First-principles data

| Compound | Space group | System | Method | Remark | Result |
|---|---|---|---|---|---|
| MoP | P-6m2 | freestanding 1.13 nm (11-20) film, 7 atomic layers, with 5.6 H atoms/nm² adsorbed in an ordered layer on the top face, 300 K, current along [0001] | PBEsol on rescaled r²SCAN geometries | not checked against measurements; functionals differ widely on its moments | ballistic conductance per width (Fermi level shifted by -0.2 eV) 6.54 G₀/nm; ballistic conductance per width (Fermi level shifted by -0.1 eV) 6.61 G₀/nm; ballistic conductance per width (Fermi level shifted by +0.1 eV) 8.05 G₀/nm; ballistic conductance per width (Fermi level shifted by +0.2 eV) 6.65 G₀/nm |
| 2H-AlN | - | Si_Al–Y_Al center, charge +1, atom: Si with 4 N at 1.73 to 1.79 Å, part of the defect | PBEsol ΔSCF on r²SCAN geometries | such values missed their lab check; the frozen core may make Si's shifts 10 to 20% too large | core-level Si 2p binding-energy shift (relative to Si on Al's site at charge +1) -0.14 eV |